## ordered Na0.75Li1.25S in Pm
r2SCAN results
remark: doubtful
direction-averaged hole mass mh (harmonic mean): 1.178 m₀

## Ba2Ca4HfO8 in I4/mmm
AM05 results
direction-averaged hole mass mh (harmonic mean): 0.770 m₀

## Ge3PO4F3 in P1
r2SCAN results
direction-averaged hole mass mh (harmonic mean): 2.085 m₀
Hill-averaged shear modulus GH: 9.33 GPa
Hill Young's modulus EH: 22.57 GPa
Poisson's ratio (Voigt–Reuss–Hill average): 0.209
longitudinal wave velocity of the polycrystalline aggregate: 2.727 km/s

## Sc2GeS in I-42d
r2SCAN results
direction-averaged hole mass mh (harmonic mean): 1.167 m₀